Calculated properties

the study of a defect (r²SCAN, against HSE06's band edges) gives N_O in monoclinic LaYO2(O2) [Cm] a defect's formation energy in mid-gap, under the growth that favours it of 4.36 eV.

the study of a defect (r²SCAN, against HSE06's band edges) predicts that H_i in tetragonal CuZnBeAlTe4 [I-4] has a defect's formation energy in mid-gap, under the growth that favours it of 1.44 eV.

the study of a defect (r²SCAN, against HSE06's band edges) predicts that H_i in orthorhombic B4As3P [Pmn2_1] has a defect's formation energy in mid-gap, under the growth that favours it of 2.92 eV.

the study of a defect (r²SCAN, against HSE06's band edges) gives H_i in rhombohedral Sr4SnSe2S3 [R-3m] a defect's formation energy in mid-gap, under the growth that favours it of 1.75 eV.